Calculated properties

- Ni₆Cu₃Sn₂Sb(101̄0) surface (P3̄m1), 10.8 Å thick layer: r²SCAN work function φ 4.64 eV
- La4PoTe3 (Pm-3m), Bi substituting for Po, 1 in 4: r2SCAN+SOC (remark: doubtful: it includes the strain energy of another functional's geometry) ΔE_sub 0.05 eV